UOCl (P4/nmm): calculated and measured properties

Formation energy. Calculations give -2.963 eV/atom with r2SCAN+U. In the lab it is -833.9 kJ/mol, or -2.881 eV/atom (formation enthalpy, 298.15 K, solution calorimetry).

Density. Calculations give 8.49 g/cm³ with r2SCAN+U. In the lab it is 8.78 g/cm³ (tetragonal).